DFT results

| compound | symmetry | system | functional | remark | Hf-177 isotropic HFCC [MHz] | ¹⁷⁷Hf dipolar HFC A_dip (A∥ = A_iso + 2A_dip) [MHz] |
|---|---|---|---|---|---|---|
| ferroelectric orthorhombic HfO₂ | - | (C(O) + F(O)) complex, charge +2, spin 1/2, on the O site with 3 Hf at a mean 2.10 Å and the O site with 3 Hf at a mean 2.10 Å, about C1 symmetry, nucleus: Hf with 6 O at 2.09 to 2.30 Å and 1 C at 2.23 Å, 2.23 Å from the atom with the most spin | PBEsol on HSE06 geometries | the electron may be partly the host's own; the isotropic part lacks core polarization | 34.4 | 7.90 |
| ZrHfO₄ | Pc | W(Hf) defect, polar orthorhombic phase, Hf and Zr in alternate (001) planes, charge -1, spin 3/2, about C1 symmetry, nucleus: Hf with 7 O at 2.04 to 2.24 Å, 3.42 Å from the atom with the most spin | PBEsol on HSE06 geometries | hardly checked against measurements for such a metal; the isotropic part lacks core polarization | 5.47 | 0.19 |
| HfSiO4 | I41/amd | Ni on Hf's site, charge 0, spin 1, about C1 symmetry, nucleus: Hf with 8 O at 2.08 to 2.29 Å, 3.28 Å from the atom with the most spin | r²SCAN on HSE06 geometries | hardly checked against measurements for such a metal; the isotropic part lacks core polarization | -1.90 | 0.08 |